We ran DFT (PBEsol) on the ZrTiMoPd(110) surface in #216 (film 9.1 angstroms in thickness) and found that its electronic density of states near the Fermi level (within about 0.2 eV) is 0.826 states/eV per atom.